DFT results

- Ta7BiGa4C4 (space group P-3m1), far pair: TM density of states N(E) averaged over approximately E<sub>F</sub> ± 0.4 eV 0.398 states/eV per atom
- BaPtGe<sub>3</sub>(100) surface (space group No. 107), 6.8 Å film: r2SCAN+SOC (remark: doubtful: it includes the strain energy of another functional's geometry) surface energy per unit area 0.79 J m⁻²
- RbTlIn<sub>2</sub>I<sub>3</sub>Cl (space group No. 6): PET-MAD-S 1.6 (machine-learned potential) (remark: doubtful: the cell and its end members may not have kept one structure) energy of mixing ΔE<sub>mix</sub> (reference states: RbTlIn<sub>2</sub>I<sub>4</sub> and RbTlIn<sub>2</sub>Cl<sub>4</sub>, both in space group P2/m) 12.72 meV per atom
- SrY<sub>2</sub>F<sub>8</sub> (space group No. 123), neutral yttrium self-interstitial (Y<sub>i</sub>), 33-atom cell, from the pure elements: SCAN+rVV10 (remark: doubtful: it includes the strain energy of another functional's geometry) formation enthalpy 2.29 eV
- Fe<sub>3</sub>Pt<sub>2</sub>Pd (space group No. 10): PET-OMat-S (machine-learned potential) E<sub>form</sub> -0.18 eV atom⁻¹
- Zr<sub>6</sub>AuBi<sub>2</sub> (space group No. 157), hafnium-on-zirconium substitution (Hf<sub>Zr</sub>) (11-fold site), 1 in 18: DFT-PBEsol substitution energy E<sub>sub</sub> 0.38 eV
- Pt<sub>2</sub>AgCuAl<sub>4</sub> (space group No. 25): DFT-r2SCAN calculated energy gap 0.00 eV
- HfTiSi<sub>2</sub>O<sub>8</sub> (space group No. 21), neutral vacant oxygen site (Va<sub>O</sub>) (site 2 of 3), 48-atom cell, from the pure elements: DFT-HSE06 formation enthalpy 5.83 eV
- Ti<sub>2</sub>ZnN (space group No. 194), boron-on-nitrogen substitution (B<sub>N</sub>), 1 in 8: HISS density of states N(E) averaged over approximately E<sub>F</sub> ± 0.4 eV 0.347 states/eV per atom
- Pd<sub>8</sub>CuSi<sub>2</sub> (space group No. 71): PET-MAD-S 1.6 (machine-learned potential) mean atomic volume 14.4 Å³ per atom
- ZrTi<sub>5</sub>C<sub>6</sub> (space group No. 12): HISS calculated energy gap 0.00 eV
- monoclinic Li2US3 (space group No. 12), neutral Li vacancy defect (v_Li) (site 3 of 3), 36-atom cell, chemical potentials of the pure elements: DFT-PBEsol formation enthalpy 2.02 eV
- L12 Fe<sub>3</sub>Pt, gold-on-platinum substitution (Au<sub>Pt</sub>), 1 in 8: DFT-HSE06 (remark: doubtful: it includes the strain energy of another functional's geometry) substitution energy E<sub>sub</sub> 0.04 eV
- Zr2Pd9Ga (space group P4/mmm), Ta substituting for Zr, 1 in 4: optB88-vdW (remark: doubtful: it includes the strain energy of another functional's geometry) substitution energy E<sub>sub</sub> 1.36 eV
- Ge<sub>2</sub>Si<sub>3</sub> (space group No. 80): DFT (LDA) calculated widest DOS gap near the Fermi level E<sub>F</sub> 0.434 eV, calculated energy gap between occupied and unoccupied states 0.434 eV
- Ta<sub>4</sub>Ru<sub>5</sub>Zn (space group No. 123): DFT-r2SCAN mean atomic volume 15.3 Å³ per atom
- Mg7In (space group Fm-3m), Ga substituting for In, 1 in 8: DFT-HSE06 substitution energy E<sub>sub</sub> 0.14 eV
- Ag<sub>4</sub>CuIn<sub>3</sub> (space group No. 156), neutral vacant indium site (Va<sub>In</sub>) (site 2 of 3), 32-atom cell: DFT-r2SCAN mean radial displacement of the defect's first coordination shell (positive outward) -0.001 angstrom
- Mo<sub>2</sub>Ge<sub>3</sub> (space group No. 12), neutral vacant germanium site (Va<sub>Ge</sub>) (site 3 of 3), 30-atom cell: DFT-r2SCAN density of states N(E) averaged over approximately E<sub>F</sub> ± 0.4 eV 0.513 states/eV per atom
- KH3Cu2S2O10 (space group C2/m): DFT-HSE06 (remark: doubtful) calculated widest DOS gap near the Fermi level E<sub>F</sub> 3.861 eV
- V<sub>2</sub>Ru(0001) surface (space group No. 164), 13.3 Å film: DFT-r2SCAN surface energy per unit area 2.93 J m⁻²
- MgSc<sub>2</sub>Zn (space group No. 123), neutral oxygen interstitial (O<sub>i</sub>), 32-atom cell: GAM density of states N(E) averaged over approximately E<sub>F</sub> ± 0.4 eV 0.862 states/eV per atom
- SrAu4CuGa2 (space group R-3m): DFT-PBEsol (remark: without LO-TO splitting) highest-frequency Γ mode without LO–TO splitting 191 1/cm
- Y2ZrCo2 (space group Immm), (100) surface, 3.8 Å film: DFT-HSE06 vacuum work function 2.87 eV
- BaCu<sub>2</sub>O<sub>2</sub> (space group No. 141): AK13 calculated widest DOS gap near the Fermi level E<sub>F</sub> 2.072 eV, calculated energy gap between occupied and unoccupied states 2.072 eV
- monoclinic CuB2C8N8 (space group #12), 2D form, 2 monolayers: HSEsol calculated energy gap 4.56 eV
- HfTaTi<sub>2</sub>Se<sub>8</sub> (space group No. 8), isolated sheet, 1 layer: r2SCAN+D3(BJ) density of states N(E) averaged over approximately E<sub>F</sub> ± 0.2 eV 0.383 states/eV per atom
- Hf<sub>2</sub>TaRu(110) surface (space group No. 123), 4.5 Å film: DFT-r2SCAN vacuum work function 3.96 eV
- Au3Ag2In (space group P2/m), (001) surface, 12.8 Å film: TM (remark: doubtful: it includes the strain energy of another functional's geometry) surface energy per unit area 1.10 J m⁻²
- NaCl-type MgSe, tin-on-selenium substitution (Sn<sub>Se</sub>), 1 in 27: AM05 net spin magnetisation per cell 1.999 Bohr magnetons, largest atomic spin magnetic moment 0.765 Bohr magnetons
- Hf<sub>5</sub>Si<sub>3</sub> (space group No. 193), titanium-on-silicon substitution (Ti<sub>Si</sub>), 1 in 12: DFT-HSE06 substitution energy E<sub>sub</sub> 3.27 eV
- La<sub>2</sub>LuScO<sub>6</sub> (space group No. 187): SevenNet-0 (machine-learned potential) E<sub>form</sub> -3.56 eV atom⁻¹